First-principles data

| Compound | Symmetry | System | Functional | Result |
|---|---|---|---|---|
| m-hafnium(IV) oxide | - | defect pair of interstitial Cu and Zr incorporated on the Hf sublattice (Cu_i–Zr_Hf), defect charge +2, electron spin 1/2, point symmetry ~C1 | HSE06 | sum of Cu atomic spin populations 0.64 electrons; sum of Hf atomic spin populations -0.01 electrons; sum of O atomic spin populations 0.37 electrons; sum of Zr atomic spin populations 0.00 electrons |
| wurtzite ZnO | P63mc | Cu on Zn's site next to Si on Zn's site, charge +2, spin 1/2, about C1 symmetry | PBEsol on HSE06 geometries | sum of Cu atomic spin populations 0.55 electrons; sum of O atomic spin populations 0.39 electrons; sum of Si atomic spin populations 0.00 electrons; sum of Zn atomic spin populations 0.06 electrons |
| gallium monophosphide | - | Cu incorporated on the Ga sublattice (CuGa), defect charge -1, electron spin 1/2, point symmetry ~C1 | PBEsol on HSE06 geometries | sum of Cu atomic spin populations 0.20 electrons; sum of Ga atomic spin populations 0.12 electrons; sum of P atomic spin populations 0.68 electrons |